Calculated properties

a (102̄)-oriented Na₂Mg₂O₃ surface (P2₁/c) was studied in r²SCAN, where its ionization energy equals 4.32 eV.
a (101̄0)-oriented KAlSiO₄ surface (P31c) was studied in r²SCAN+rVV10, where its ionization energy equals 4.44 eV.
Within r²SCAN+rVV10, a (110)-oriented In₂SnTe surface (I4̄2d) is found to have an ionization energy of 4.66 eV.
a (100)-oriented ullmannite-type IrSbSe surface (P2₁3) was studied in r²SCAN+rVV10, where its ionization energy equals 5.13 eV.
a (110)-oriented double perovskite barium manganese tungstate surface (Fm3̄m) was studied in r²SCAN+U, where its ionization energy equals 4.85 eV.
Within r²SCAN, the (10-1) surface of NaCuO2 (C2/m) is found to have an ionization energy of 5.58 eV.
Within r²SCAN, a (101̄)-oriented double perovskite strontium gadolinium tantalate surface is found to have an ionization energy of 5.58 eV.
a (010)-oriented AgAlTeS surface (Cc) was studied in r²SCAN, where its ionization energy equals 5.66 eV.
Within r²SCAN, a (112̄)-oriented Sr₅Sn₂N₆ surface (C2/c) is found to have an ionization energy of 3.29 eV.
Within r²SCAN+rVV10, a (010)-oriented RbGdHgS₃ surface (Cmcm) is found to have an ionization energy of 3.83 eV.
Within r²SCAN, a (001)-oriented BaNd₂S₄ surface (Pnma) (remark: 4f levels left out) is found to have an ionization energy of 5.97 eV.
a (110)-oriented magnesium orthostannate surface (P4₁22) was studied in r²SCAN, where its ionization energy equals 6.03 eV.
Within r²SCAN, the (110) surface of InAlBi2 (I-42d) is found to have an ionization energy of 4.39 eV.
Within r²SCAN+rVV10, the (001) surface of HgCd4Te5 (I-4m2) is found to have an ionization energy of 5.55 eV.
a (112)-oriented iron phosphate surface (Cmcm) was studied in r²SCAN, where its ionization energy equals 7.70 eV.
Within r²SCAN+D4, the (100) surface of GeSbSe (C2/m) is found to have an ionization energy of 4.76 eV.
Within r²SCAN, a (211)-oriented CsCl-type cesium fluoride surface (Pm3̄m) is found to have an ionization energy of 5.37 eV.
Within r²SCAN, a (120)-oriented Hg₈Cd₇PdO₁₆ surface (C2/m) is found to have an ionization energy of 4.72 eV.
Within r²SCAN, a (001)-oriented PbTi₂O₅ surface (Pmmn) is found to have an ionization energy of 4.90 eV.
Within r²SCAN, a (001)-oriented Sr₂AuN surface (Cmcm) is found to have an ionization energy of 2.91 eV.
The (0001) surface of Tb2CBr2 (R-3m) was studied in r²SCAN+D4 (remark: 4f levels left out), where its ionization energy equals 5.92 eV.
Within r²SCAN+rVV10, the (010) surface of CaSn2O3 (Pcca) is found to have an ionization energy of 5.62 eV.
Within r²SCAN, a (010)-oriented calcium magnesium tungstate surface (P2₁/c) is found to have an ionization energy of 6.61 eV.
a (110)-oriented La₃Ag₃Bi₄ surface (I4̄3d) was studied in r²SCAN, where its ionization energy equals 4.38 eV.
a (0001)-oriented Ba₃Si₆O₁₂N₂ surface (P3̄) was studied in r²SCAN, where its ionization energy equals 4.39 eV.
a (100)-oriented rock-salt lead polonide surface was studied in r²SCAN+rVV10, where its ionization energy equals 4.62 eV.
a (0001)-oriented manganese(II) iodide surface (P3̄m1) was studied in r²SCAN+rVV10, where its ionization energy equals 6.08 eV.
The (0001) surface of Ba2PbB6O12 (R-3) was studied in r²SCAN, where its ionization energy equals 5.13 eV.
a (101̄4)-oriented Ba₂BN₂Br surface (R3̄m) was studied in r²SCAN+rVV10, where its ionization energy equals 3.60 eV.
The (100) surface of CdSnBr4 (C2/m) was studied in r²SCAN+rVV10, where its ionization energy equals 6.35 eV.
a (0001)-oriented Ag₂HfBr₆ surface (R3̄) was studied in r²SCAN+D4, where its ionization energy equals 6.63 eV.
The (10-10) surface of Zn2GaO2N (P63mc) was studied in r²SCAN, where its ionization energy equals 5.21 eV.